Relaxed structures from a DFT study of Ga on Hf's site near the interface of amorphous HfO2 on amorphous InGaZnO4

They can include metastable forms and reference structures, such as a clean host or a free molecule. Learned potentials proposed many of the starting structures, and made any amorphous part.

A periodic cell (Ga21Hf39In20O160Zn20, charge +1), relaxed in HSE06:
260
Lattice="11 0 0 0 11 0 0 0 26.3517" pbc="T T T"
O 7.833 1.024 0.021
O 6.069 8.407 0.145
In 1.723 9.349 0.183
O 4.392 5.771 0.45
O 5.183 0.058 0.517
O 3.455 8.337 0.608
Ga 0.933 4.293 0.686
In 9.386 2.215 0.88
O 10.423 5.585 0.886
Zn 5.222 2.025 0.984
O 0.227 7.978 1.091
O 7.705 9.776 1.512
O 7.223 5.465 1.74
Zn 7.028 7.569 1.664
In 9.748 9.562 1.844
O 0.783 10.305 1.818
In 1.923 1.034 1.928
O 1.896 5.388 1.902
In 4.817 9.555 1.861
O 0.915 2.891 2.023
Zn 7.27 0.572 2.073
O 3.693 2.132 2.217
In 3.665 6.606 2.239
O 6.676 2.438 2.285
Ga 9.043 5.524 2.261
O 8.847 7.469 2.326
Ga 0.684 6.752 2.413
O 9.258 0.9 2.641
O 9.274 3.67 2.635
O 5.375 7.762 2.803
Zn 2.945 3.761 2.892
Zn 6.206 4.202 2.899
O 3.207 10.437 2.861
O 2.007 7.821 3.084
O 4.51 4.878 3.442
O 5.874 10.854 3.399
O 10.514 5.927 3.619
Ga 1.609 9.6 3.573
Zn 4.246 0.922 3.736
Zn 8.179 2.454 3.84
In 0.137 3.848 3.795
O 10.379 9.312 3.903
O 1.233 0.615 4.093
In 9.171 7.616 4.521
In 10.212 0.389 4.592
O 2.018 4.045 4.586
O 7.712 6.013 4.553
In 5.835 7.207 4.772
O 3.717 6.849 4.925
Ga 6.867 10.39 4.85
O 6.789 3.289 5.002
O 7.334 8.667 4.956
O 8.197 0.68 5.234
O 10.228 2.646 5.192
O 3.756 1.696 5.415
O 2.065 9.421 5.424
In 3.662 4.853 5.536
Ga 7.287 4.818 5.886
In 2.029 0.607 6.09
Zn 5.45 2.164 6.069
Ga 3.026 8.022 6.114
O 5.997 0.088 6.326
O 5.664 5.623 6.296
O 9.949 7.5 6.464
O 10.972 10.743 6.491
O 4.782 8.475 6.7
Zn 0.416 8.792 6.771
Ga 10.654 3.043 6.945
Ga 7.756 0.975 7.092
O 0.089 4.757 7.427
O 8.345 4.889 7.398
O 1.856 7.422 7.376
Ga 4.891 10.145 7.465
O 1.014 1.911 7.602
O 3.325 4.511 7.554
Ga 9.78 6.084 7.58
O 6.494 2.251 7.697
Zn 5.554 6.96 7.733
O 3.144 10.69 7.694
O 9.211 2.165 7.768
Zn 1.768 5.601 8.072
O 8.464 10.588 8.071
In 10.402 0.375 8.432
O 7.18 7.294 8.7
O 0.602 9.522 8.831
In 7.811 3.457 8.927
O 5.753 10.412 9.034
Zn 2.039 2.25 9.165
Ga 4.214 4.529 9.252
O 4.511 6.432 9.261
O 10.242 6.658 9.329
In 7.557 9.202 9.271
Ga 2.381 9.989 9.254
Zn 5.506 1.384 9.456
O 3.942 2.681 9.553
O 6.112 4.482 10.001
O 3.635 8.899 10.019
O 2.4 5.389 10.103
Ga 10.896 8.316 10.056
O 2.158 0.46 10.278
O 7.18 1.958 10.287
O 10.093 0.895 10.394
In 6.323 6.603 10.548
Ga 3.152 7.129 10.538
O 9.002 3.959 10.617
O 9.277 9.011 10.596
Ga 9.617 5.685 10.784
O 1.359 2.74 10.951
O 1.384 7.891 11.066
O 6.485 8.783 11.094
Ga 4.908 9.834 11.121
O 5.034 0.66 11.304
In 8.332 0.684 11.377
Zn 0.647 0.607 11.55
In 3.384 1.838 11.576
Ga 1.7 4.401 11.62
O 8.167 6.429 11.615
Zn 6.782 3.367 11.693
O 10.995 5.203 11.903
O 4.541 6.735 11.867
O 3.478 3.913 12.158
In 9.862 3.247 12.476
In 8.575 8.448 12.528
O 0.307 9.961 12.584
O 4.236 9.416 12.805
O 7.931 2.178 12.904
Ga 4.452 5.227 12.879
Ga 1.042 8.325 12.949
O 8.12 10.516 13.024
O 10.772 1.567 13.193
O 6.176 4.533 13.155
O 2.649 1.028 13.338
O 10.381 7.484 13.344
O 2.002 6.713 13.454
Zn 5.529 8.271 13.513
O 1.156 3.92 13.597
Zn 7.755 5.809 13.706
O 7.233 7.645 13.835
Zn 10.256 10.728 13.948
O 9.381 4.614 13.992
Hf 0.223 5.733 14.12
Zn 3.255 10.325 14.156
Hf 1.417 2.124 14.459
Hf 7.431 0.984 14.639
O 4.252 5.529 14.708
O 1.837 8.86 14.762
O 5.658 2.269 15.079
Hf 2.981 7.145 15.267
O 4.71 8.218 15.344
Hf 5.67 4.25 15.373
O 8.968 10.905 15.409
O 0.659 0.318 15.539
O 8.438 2.366 15.741
O 7.337 5.217 15.678
O 6.088 10.85 15.737
O 1.64 5.677 15.824
O 2.868 2.611 15.853
O 0.097 2.793 15.939
O 10.198 6.019 15.908
O 3.354 10.736 16.078
Hf 9.178 4.283 16.188
Hf 4.509 1.275 16.515
Hf 10.006 1.165 16.6
Hf 1.292 9.729 16.711
Hf 5.821 9.063 16.79
O 7.488 8.055 16.941
O 2.393 7.858 17.149
O 10.798 8.26 17.136
O 5.383 4.293 17.317
Hf 0.584 6.401 17.437
Hf 1.746 3.34 17.474
O 10.862 4.332 17.653
O 10.438 10.596 17.848
O 5.07 7.437 17.928
O 8.296 4.627 17.96
O 5.823 1.472 18.058
Hf 6.745 6.129 18.123
Hf 9.031 8.764 18.132
O 9.321 1.972 18.34
O 3.467 2.29 18.274
O 2.236 10.225 18.373
O 2.081 5.145 18.544
O 1.027 1.939 18.618
O 5.076 9.936 18.556
O 7.928 10.397 18.586
Hf 3.5 8.518 18.98
Hf 5.217 3.245 19.107
O 8.118 7.182 19.186
Hf 9.801 3.784 19.305
O 10.577 6.116 19.325
Hf 9.606 0.405 19.667
Hf 2.539 0.836 19.678
O 5.831 5.307 19.675
O 1.666 7.764 19.719
Hf 6.254 0.273 19.76
O 9.966 8.916 19.97
O 6.802 2.498 20.158
O 4.523 1.268 20.431
Hf 1.365 5.745 20.371
O 8.612 4.775 20.546
O 0.466 0.168 20.618
O 4.258 7.591 20.649
O 4.104 3.886 20.716
O 0.407 4.002 20.706
O 2.993 9.938 20.669
O 9.615 2.208 20.817
O 8.03 0.123 20.945
Hf 9.246 6.686 20.897
Hf 0.76 9.109 21.051
O 2.246 1.995 21.34
Hf 4.691 5.712 21.552
O 5.849 9.985 21.585
Hf 7.559 3.483 21.739
O 0.149 6.997 21.75
O 7.858 7.793 21.849
Hf 0.357 2.202 21.864
O 2.549 5.92 21.972
Hf 4.116 2.499 22.235
Hf 4.176 8.998 22.197
O 6.509 5.146 22.266
Hf 7.829 9.743 22.429
O 10.031 9.49 22.548
O 2.069 8.646 22.604
O 6.096 2.4 22.821
O 8.956 5.597 22.875
O 5.08 7.29 23.028
O 4.149 4.316 23.22
O 0.506 0.77 23.431
O 8.576 2.876 23.367
Hf 1.516 6.92 23.449
O 3.58 0.82 23.544
O 0.296 3.327 23.532
Hf 7.258 6.659 23.531
O 2.986 2.068 23.957
O 8.454 10.979 24.029
O 7.19 8.664 24.126
Hf 9.655 4.366 24.381
O 4.087 9.282 24.372
Hf 10.35 10.335 24.352
O 6.047 0.252 24.578
Hf 7.093 2.018 24.637
O 0.098 5.961 24.6
O 2.986 6.392 24.702
O 5.888 5.848 24.896
O 0.609 8.577 24.866
Hf 1.103 1.948 25.011
Hf 4.024 4.49 25.218
Ga 4.248 10.979 25.165
O 8.494 6.267 25.272
Hf 4.624 7.499 25.314
O 5.455 3.014 25.651
O 8.202 3.566 25.719
Hf 7.284 10 25.767
O 10.779 0.693 25.92
O 2.289 3.632 25.886
Hf 10.174 7.231 25.867
O 9.287 9.164 25.866
O 2.473 0.377 26.037
O 10.733 3.272 25.976
Zn 7.001 5.005 26.253

A periodic cell (Ga21Hf39In20O160Zn20, charge +1), relaxed in HSE06:
260
Lattice="11 0 0 0 11 0 0 0 26.3517" pbc="T T T"
O 2.446 1.145 0.121
O 6.084 8.484 0.125
In 1.687 9.169 0.335
O 5.068 0.158 0.407
O 4.468 5.801 0.448
O 3.516 8.333 0.57
Ga 0.959 4.301 0.652
In 9.508 2.193 0.843
O 10.414 5.566 0.882
Zn 5.093 2.057 0.989
O 0.159 7.944 1.147
O 7.708 9.829 1.474
O 7.213 5.503 1.706
Zn 7.003 7.597 1.651
In 4.821 9.647 1.788
O 1.924 5.414 1.863
In 9.728 9.565 1.877
O 0.779 10.309 1.857
Zn 7.281 0.641 2.007
O 0.823 2.954 2.042
In 1.837 1.12 2.169
In 3.702 6.663 2.176
O 3.671 2.218 2.344
O 6.611 2.463 2.274
Ga 9.024 5.539 2.251
O 8.808 7.486 2.35
Ga 0.695 6.725 2.447
O 9.273 0.925 2.622
O 9.228 3.698 2.661
Zn 6.168 4.242 2.827
O 5.364 7.848 2.787
Zn 2.953 3.878 2.917
O 3.207 10.466 2.884
O 2.024 7.852 3.013
O 5.882 10.897 3.353
O 4.535 4.986 3.453
O 10.503 5.95 3.634
Ga 1.627 9.599 3.592
Zn 4.271 0.954 3.767
Zn 8.106 2.487 3.801
In 0.089 3.876 3.825
O 10.335 9.327 3.935
O 1.194 0.629 4.157
In 9.125 7.631 4.535
In 10.166 0.399 4.621
O 1.992 4.122 4.589
O 7.678 6.02 4.553
In 5.793 7.207 4.74
Ga 6.833 10.403 4.825
O 6.759 3.281 5.032
O 3.677 6.893 4.95
O 7.287 8.678 4.96
O 8.162 0.695 5.224
O 10.235 2.644 5.219
O 2.035 9.423 5.437
O 3.721 1.693 5.452
In 3.634 4.902 5.563
Ga 7.252 4.825 5.883
In 2.006 0.614 6.138
Zn 5.415 2.184 6.091
Ga 3.01 8.047 6.165
O 5.969 0.096 6.313
O 5.634 5.639 6.299
O 9.917 7.507 6.475
O 10.949 10.751 6.513
O 4.761 8.49 6.736
Zn 0.38 8.798 6.786
Ga 10.634 3.053 6.969
Ga 7.727 0.982 7.086
O 8.315 4.896 7.397
O 1.824 7.439 7.408
O 0.06 4.768 7.45
Ga 4.879 10.162 7.476
O 0.99 1.92 7.634
O 3.295 4.528 7.574
Ga 9.745 6.093 7.594
O 6.466 2.248 7.714
Zn 5.548 6.972 7.738
O 3.125 10.687 7.714
O 9.184 2.17 7.774
Zn 1.736 5.614 8.1
O 8.44 10.596 8.068
In 10.373 0.385 8.449
O 7.179 7.295 8.702
O 0.58 9.538 8.848
In 7.791 3.463 8.929
O 5.742 10.424 9.045
Zn 2.022 2.26 9.189
Ga 4.195 4.54 9.266
O 4.503 6.442 9.271
O 10.227 6.666 9.34
In 7.543 9.206 9.271
Ga 2.361 9.99 9.275
Zn 5.493 1.399 9.465
O 3.926 2.691 9.564
O 6.098 4.489 10.009
O 3.624 8.905 10.027
O 2.395 5.395 10.124
Ga 10.88 8.324 10.067
O 2.151 0.466 10.296
O 7.169 1.967 10.293
O 10.079 0.911 10.409
O 8.985 3.965 10.623
In 6.319 6.605 10.551
Ga 3.148 7.137 10.552
O 9.259 9.023 10.601
Ga 9.606 5.688 10.794
O 1.345 2.749 10.972
O 1.374 7.897 11.068
O 6.472 8.782 11.094
Ga 4.901 9.844 11.116
O 5.031 0.669 11.314
In 8.312 0.685 11.379
Zn 0.636 0.615 11.56
In 3.379 1.842 11.589
Ga 1.696 4.408 11.643
O 8.158 6.436 11.624
Zn 6.787 3.376 11.698
O 10.983 5.202 11.912
O 4.542 6.736 11.882
O 3.475 3.913 12.172
In 9.858 3.244 12.476
In 8.565 8.451 12.534
O 0.29 9.958 12.575
O 4.226 9.419 12.797
O 7.929 2.178 12.906
Ga 4.458 5.222 12.887
Ga 1.036 8.326 12.951
O 8.088 10.514 13.02
O 10.767 1.568 13.206
O 6.182 4.532 13.167
O 2.642 1.028 13.346
O 10.373 7.488 13.35
O 1.998 6.706 13.442
Zn 5.519 8.261 13.489
O 1.151 3.922 13.61
Zn 7.75 5.814 13.728
O 7.225 7.648 13.845
Zn 10.258 10.723 13.949
O 9.373 4.612 13.999
Hf 0.214 5.737 14.124
Zn 3.255 10.324 14.153
Hf 1.414 2.125 14.469
Hf 7.419 0.972 14.629
O 4.251 5.515 14.716
O 1.835 8.856 14.751
O 5.65 2.253 15.075
Hf 2.985 7.141 15.251
O 4.711 8.214 15.325
Hf 5.667 4.234 15.383
O 8.956 10.883 15.396
O 0.655 0.307 15.532
O 8.429 2.352 15.733
O 7.329 5.212 15.707
O 6.084 10.836 15.736
O 1.639 5.685 15.812
O 2.863 2.598 15.871
O 0.087 2.772 15.948
O 10.196 6.009 15.917
O 3.344 10.729 16.074
Hf 9.189 4.263 16.188
Hf 4.516 1.255 16.521
Hf 9.992 1.142 16.582
Hf 1.305 9.728 16.708
Hf 5.841 9.034 16.77
O 7.513 8.039 16.931
O 2.412 7.854 17.136
O 10.816 8.249 17.135
O 5.376 4.241 17.321
Hf 0.602 6.391 17.437
Hf 1.759 3.321 17.5
O 10.886 4.324 17.643
O 10.459 10.588 17.837
O 5.091 7.399 17.893
O 8.317 4.6 17.959
O 5.824 1.437 18.066
Hf 6.769 6.099 18.107
Hf 9.049 8.742 18.128
O 9.34 1.961 18.326
O 3.476 2.251 18.293
O 2.254 10.222 18.37
O 2.108 5.13 18.535
O 5.101 9.898 18.541
O 7.957 10.384 18.584
O 1.037 1.955 18.686
Hf 3.518 8.488 18.947
Hf 5.226 3.21 19.125
O 8.137 7.153 19.173
Hf 9.831 3.77 19.297
O 10.604 6.091 19.321
Hf 9.632 0.397 19.65
Hf 2.564 0.814 19.696
O 5.851 5.267 19.665
O 1.684 7.742 19.701
Hf 6.283 0.24 19.762
O 9.987 8.883 19.962
O 6.825 2.457 20.153
Hf 1.403 5.732 20.372
O 4.55 1.228 20.47
O 8.631 4.752 20.533
O 0.489 0.147 20.6
O 4.281 7.53 20.592
O 4.115 3.848 20.732
O 0.441 3.987 20.691
O 3.027 9.911 20.653
O 9.619 2.202 20.808
O 8.072 0.103 20.945
Hf 9.284 6.658 20.883
Hf 0.774 9.089 21.05
O 2.291 1.942 21.402
Hf 4.718 5.665 21.527
O 5.897 9.951 21.547
Hf 7.601 3.44 21.722
O 0.186 6.97 21.742
Hf 0.38 2.184 21.834
O 7.908 7.777 21.837
O 2.587 5.906 21.975
Hf 4.226 8.952 22.129
Hf 4.149 2.439 22.298
O 6.535 5.102 22.264
Hf 7.899 9.723 22.423
O 10.107 9.456 22.532
O 2.096 8.634 22.596
O 6.136 2.387 22.818
O 9.006 5.576 22.851
O 5.116 7.262 22.977
O 4.132 4.248 23.237
O 0.571 0.753 23.371
O 8.611 2.861 23.374
Hf 1.548 6.915 23.45
O 0.382 3.321 23.484
Hf 7.303 6.632 23.494
O 3.414 1.529 23.985
O 8.549 10.896 24.023
O 7.191 8.641 24.109
O 4.198 9.37 24.223
Hf 9.722 4.346 24.364
Hf 10.455 10.314 24.35
O 6.137 0.294 24.503
O 0.143 5.933 24.608
Hf 7.113 2.095 24.672
O 3.055 6.461 24.692
Ga 4.312 0.123 24.943
Hf 1.241 1.935 24.926
O 5.924 5.895 24.873
O 0.641 8.515 24.893
Hf 4.062 4.559 25.225
O 8.521 6.265 25.233
Hf 4.705 7.585 25.226
O 5.53 3.108 25.693
O 8.282 3.595 25.728
Hf 7.363 10.016 25.717
O 2.427 10.934 25.702
O 10.825 0.736 25.836
O 2.329 3.728 25.812
O 10.82 3.261 25.921
Hf 10.178 7.202 25.857
O 9.333 9.155 25.87
Zn 7.003 4.987 26.233
O 7.884 1.046 26.337

A periodic cell (Ga21Hf39In20O160Zn20, net moment 1 μB), relaxed in HSE06:
260
Lattice="11 0 0 0 11 0 0 0 26.3517" pbc="T T T"
O 7.972 1.127 0.04
In 1.746 9.366 0.14
O 6.037 8.45 0.165
O 4.368 5.747 0.444
O 5.561 0.165 0.682
Ga 0.847 4.333 0.697
O 3.43 8.309 0.656
O 10.396 5.622 0.867
Zn 5.228 2.114 0.998
In 9.656 2.086 0.956
O 0.212 7.995 1.092
O 7.765 9.786 1.515
Zn 7.005 7.53 1.632
O 7.2 5.451 1.715
In 4.833 9.55 1.796
O 0.797 10.301 1.818
In 1.917 1.039 1.901
In 9.768 9.532 1.88
Zn 7.261 0.6 2.043
O 0.748 2.814 1.96
O 1.842 5.352 1.968
O 3.656 2.159 2.187
Ga 9.021 5.513 2.221
In 3.644 6.613 2.198
O 8.814 7.449 2.335
O 6.611 2.433 2.412
Ga 0.66 6.772 2.427
O 9.261 3.677 2.642
O 9.27 0.881 2.694
O 5.361 7.755 2.795
O 3.238 10.461 2.795
Zn 2.974 3.796 2.886
Zn 6.227 4.235 2.946
O 2 7.82 3.097
O 5.878 10.818 3.404
O 4.517 4.896 3.471
O 10.495 5.933 3.623
Ga 1.658 9.614 3.551
Zn 4.284 0.935 3.697
Zn 8.165 2.448 3.835
In 0.124 3.855 3.785
O 10.363 9.289 3.929
O 1.248 0.601 4.082
In 9.143 7.593 4.521
In 10.221 0.372 4.604
O 2.014 4.002 4.572
O 7.677 5.988 4.551
In 5.809 7.188 4.754
Ga 6.87 10.371 4.852
O 3.696 6.842 4.95
O 7.314 8.641 4.985
O 6.809 3.274 5.056
O 10.245 2.635 5.191
O 8.204 0.656 5.251
O 3.774 1.692 5.388
O 2.106 9.443 5.404
In 3.642 4.846 5.543
Ga 7.274 4.819 5.911
In 2.048 0.61 6.075
Zn 5.461 2.153 6.066
Ga 3.021 8.031 6.124
O 6 0.079 6.333
O 5.648 5.618 6.312
O 9.932 7.492 6.466
O 10.99 10.73 6.496
O 4.769 8.476 6.722
Zn 0.398 8.786 6.765
Ga 10.657 3.042 6.941
Ga 7.755 0.966 7.094
O 0.084 4.758 7.428
O 8.339 4.893 7.416
O 1.832 7.434 7.371
Ga 4.89 10.146 7.473
O 1.02 1.911 7.591
O 3.302 4.515 7.56
Ga 9.775 6.084 7.59
O 6.489 2.234 7.714
Zn 5.554 6.964 7.735
O 3.146 10.704 7.698
O 9.214 2.162 7.766
Zn 1.754 5.615 8.086
O 8.467 10.585 8.082
In 10.407 0.375 8.43
O 7.181 7.289 8.704
O 0.598 9.523 8.839
In 7.812 3.449 8.933
O 5.752 10.409 9.045
Zn 2.035 2.258 9.157
Ga 4.207 4.534 9.253
O 4.507 6.434 9.265
O 10.247 6.661 9.334
In 7.557 9.196 9.276
Ga 2.376 9.995 9.251
Zn 5.508 1.39 9.455
O 3.939 2.687 9.548
O 6.107 4.48 10
O 3.628 8.902 10.012
O 2.393 5.398 10.105
Ga 10.895 8.321 10.07
O 2.151 0.466 10.272
O 7.181 1.957 10.294
O 10.098 0.896 10.389
Ga 3.15 7.134 10.548
O 9.008 3.958 10.614
In 6.32 6.597 10.553
O 9.271 9.006 10.601
Ga 9.613 5.687 10.787
O 1.356 2.754 10.938
O 1.385 7.893 11.075
O 6.475 8.774 11.09
Ga 4.909 9.841 11.106
O 5.024 0.669 11.298
In 8.343 0.685 11.379
Zn 0.648 0.607 11.556
In 3.375 1.847 11.569
Ga 1.692 4.408 11.626
O 8.163 6.428 11.615
Zn 6.772 3.36 11.701
O 10.99 5.212 11.904
O 4.536 6.732 11.874
O 3.47 3.918 12.157
In 9.859 3.251 12.482
In 8.572 8.445 12.538
O 0.283 9.951 12.567
O 4.232 9.422 12.788
O 7.928 2.176 12.9
Ga 4.449 5.223 12.891
Ga 1.038 8.323 12.958
O 8.092 10.509 13.011
O 10.764 1.564 13.183
O 6.169 4.529 13.152
O 2.624 1.024 13.313
O 10.375 7.484 13.352
O 1.995 6.697 13.451
Zn 5.517 8.267 13.499
O 1.139 3.911 13.591
Zn 7.738 5.8 13.719
O 7.221 7.639 13.833
Zn 10.26 10.727 13.946
O 9.375 4.616 13.991
Hf 0.214 5.729 14.128
Zn 3.255 10.328 14.141
Hf 1.415 2.118 14.466
Hf 7.414 0.98 14.632
O 4.245 5.52 14.717
O 1.834 8.856 14.737
O 5.644 2.264 15.083
Hf 2.974 7.143 15.265
O 4.702 8.212 15.326
Hf 5.653 4.242 15.409
O 8.954 10.899 15.387
O 0.649 0.319 15.513
O 8.425 2.365 15.725
O 7.33 5.197 15.67
O 6.08 10.834 15.719
O 2.86 2.62 15.843
O 1.63 5.671 15.826
O 0.087 2.793 15.938
O 10.188 6.016 15.911
O 3.331 10.746 16.047
Hf 9.17 4.279 16.196
Hf 4.506 1.264 16.526
Hf 9.989 1.161 16.581
Hf 1.293 9.736 16.708
Hf 5.835 9.039 16.773
O 7.505 8.04 16.939
O 2.389 7.86 17.131
O 10.791 8.259 17.136
O 5.377 4.29 17.344
Hf 0.58 6.409 17.444
Hf 1.74 3.349 17.476
O 10.857 4.339 17.657
O 10.456 10.601 17.814
O 5.084 7.409 17.906
O 5.832 1.475 18.04
O 8.29 4.62 17.964
Hf 9.027 8.75 18.142
Hf 6.724 6.106 18.168
O 9.312 1.967 18.31
O 3.452 2.286 18.254
O 2.231 10.264 18.341
O 5.077 9.921 18.501
O 2.077 5.147 18.55
O 7.934 10.391 18.556
O 1.014 1.979 18.652
Hf 3.529 8.496 18.998
Hf 5.192 3.209 19.16
O 8.102 7.186 19.219
Hf 9.794 3.764 19.304
O 10.558 6.135 19.325
Hf 6.282 0.248 19.737
Hf 9.643 0.393 19.653
Hf 2.537 0.843 19.677
O 5.817 5.287 19.709
O 1.637 7.766 19.662
O 9.963 8.993 19.97
O 6.803 2.491 20.191
O 4.528 1.263 20.356
Hf 1.351 5.765 20.367
O 0.501 0.17 20.608
O 8.606 4.749 20.557
O 4.22 7.573 20.634
O 2.961 9.91 20.595
O 0.39 4.035 20.712
O 9.669 2.187 20.764
O 4.153 3.817 20.802
O 8.067 0.161 20.919
Hf 9.228 6.662 20.922
Hf 0.8 9.118 20.997
O 2.249 1.997 21.371
O 5.95 9.907 21.413
Hf 4.652 5.711 21.594
O 0.136 7.045 21.736
Hf 7.504 3.512 21.764
Hf 0.361 2.234 21.857
O 7.89 7.818 21.88
O 2.513 5.919 21.983
Hf 4.156 9.214 22.245
Hf 4.102 2.318 22.335
O 6.493 5.186 22.301
Hf 7.836 9.771 22.387
O 2.048 8.687 22.577
O 9.966 9.594 22.594
O 4.024 0.221 22.797
O 6.136 2.369 22.927
O 8.932 5.636 22.863
O 5.046 7.378 23.049
O 4.138 4.295 23.22
O 8.672 2.873 23.289
O 0.515 0.83 23.439
Hf 1.519 6.968 23.432
O 0.379 3.397 23.509
Hf 7.216 6.732 23.559
O 8.299 0.097 24.057
O 7.106 8.791 24.119
O 3.189 2.103 24.244
Hf 9.668 4.422 24.33
Hf 10.3 10.437 24.369
O 3.937 9.287 24.466
Ga 3.871 0.217 24.649
O 0.083 6.031 24.576
Hf 7.232 2.103 24.68
O 2.945 6.385 24.707
O 0.575 8.67 24.849
O 5.854 5.909 24.886
O 5.781 0.417 24.978
Hf 1.201 2.064 24.96
Hf 3.963 4.424 25.176
O 8.47 6.437 25.246
Hf 4.567 7.511 25.291
O 8.14 3.737 25.53
O 5.545 3.173 25.767
Hf 10.155 7.299 25.832
O 9.271 9.249 25.839
Hf 7.267 10.04 25.819
O 10.872 0.762 25.942
O 10.688 3.319 25.922
O 2.496 0.337 26.018
O 2.222 3.714 25.971
Zn 6.783 4.922 26.272
